## Y₅Ta₂O₁₂ (C2/m)
DFT (r2SCAN) results
bulk modulus: 165 GPa

## Sc₅S₂ (C2/c)
r2SCAN+rVV10 results
bulk modulus: 78 GPa

## Ca3ScAlSi3O12 (Ia-3)
r2SCAN+U results
bulk modulus: 157 GPa

## ordered Mg₀.₅Cd₀.₅Ag (Fm3̄m)
DFT (r2SCAN) results
bulk modulus: 81 GPa

## PdSn₇W₈O₃₂ (C2)
DFT (r2SCAN) results
bulk modulus: 82 GPa

## Mn₆N₅ (C2/m)
DFT (r2SCAN) results
bulk modulus: 155 GPa

## VP₂O₇ (C2/c)
r2SCAN+U results
bulk modulus: 33 GPa

## Sr₄AuZn₃ (Pmm2)
DFT (r2SCAN) results
bulk modulus: 29 GPa

## NiIrF₆ (R3̄)
DFT (r2SCAN) results
bulk modulus: 46 GPa

## Ni₅S₈ (F4̄3m)
r2SCAN+rVV10 results
bulk modulus: 93 GPa

## GaSiO3 (P-31m)
DFT (r2SCAN) results
bulk modulus: 158 GPa

## InSbTe3 (R3m)
r2SCAN+rVV10 results
bulk modulus: 31 GPa